(112̄0)-oriented Ag₄CuIn₃ surface [P3m1, #156], 6.1 Å thick; DFT-LDA; work function 4.3 eV
(100)-oriented CoPtNi₂ surface [I4/mmm, #139], 7.2 Å thick; DFT (PBEsol); work function 5.1 eV
(001)-oriented Mg₆Sn₅Bi surface [Immm, #71], 21.7 Å thick; N12; work function 3.5 eV
(101̄0)-oriented LaCu₃Ge₂ surface [P6₃/mmc, #194], 7.1 Å thick; DFT-LDA; work function 3.7 eV
Ti2MoGe6 [C222], (001) surface, 13.4 Å film; r2SCAN meta-GGA; work function 4.0 eV
(010)-oriented Hf₂Mo₃Si₄ surface [P2₁/c, #14], 10.0 Å thick; r2SCAN+SOC; work function 3.8 eV
(100)-oriented YGeS surface [I4/mmm, #139], 3.7 Å thick; HISS; work function 4.6 eV
VMo₁₁, (001)-oriented film, around 13 Å thick, {110} surface in the parent cubic setting; DFT (PBEsol); work function 4.7 eV